First-principles data

r²SCAN predicts that ordered Ga0.5Al1.5O3(001) (P-1) (terminated by Al2O4 over GaAl) has an outward displacement of the outermost Al atoms relative to the slab centre of -0.11 Å.
r²SCAN gives Cr4CoNiS8(110) (F-43m) (terminated by half a layer of S over half a layer of Cr, half a layer of S and NiCoCr2S4) an outward displacement of the outermost S atoms relative to the slab centre of -0.06 Å.